DFT results

Sr2CuGe2O7 (space group P-421m), (100) surface, 4.1 Å film by DFT-r2SCAN -> largest local magnetic moment (spin contribution) 0.615 μ_B
pyrite CoS2 by HSEsol -> largest local magnetic moment (spin contribution) 1.103 μ_B [experiment: ordered moment 0.882 μB (pyrite type, single crystal, for Co, 20 K, unpolarised neutron diffraction)]
(110) arsenopyrite-type FeAsTe surface, 8.2-Å-thick slab by DFT-PBEsol -> largest local magnetic moment (spin contribution) 1.288 μ_B
triclinic H2VSeO5 (space group No. 2) by DFT (LDA) -> largest local magnetic moment (spin contribution) 0.939 μ_B
orthorhombic perovskite NbKO3, Ru-for-Nb substitution, substituted fraction x = 1/8 by DFT-r2SCAN (remark: doubtful) -> largest local magnetic moment (spin contribution) 1.554 μ_B
rhombohedral Co3FeNbZr (space group No. 160) by DFT-PBEsol (remark: doubtful) -> largest local magnetic moment (spin contribution) 1.633 μ_B
(010) orthorhombic CoAgF4 surface (space group No. 65), 14.5-Å-thick slab by DFT-PBEsol (remark: not the ground state) -> largest local magnetic moment (spin contribution) 2.918 μ_B
FePdNi6 (space group P-6m2), neutral Ni vacancy (site 1 of 2), 24-atom cell by DFT-HSE06 -> largest local magnetic moment (spin contribution) 3.502 μ_B
monoclinic AgNCO (space group No. 11), Ge-for-O substitution, substituted fraction x = 1/8 by RS-DDH (remark: doubtful: the result may have an error that comes from the set-up or the analysis) -> largest local magnetic moment (spin contribution) 0.228 μ_B
Ba7Tl13ZnS14 (space group R3) by rVV10 -> largest local magnetic moment (spin contribution) 0.135 μ_B
(100) orthorhombic CuGdO3 surface (space group No. 62), 12.5-Å-thick slab by DFT-r2SCAN -> largest local magnetic moment (spin contribution) 6.932 μ_B
(110) cubic RuTlCs2F6 surface (space group No. 225), 9.8-Å-thick slab by DFT-r2SCAN -> largest local magnetic moment (spin contribution) 0.714 μ_B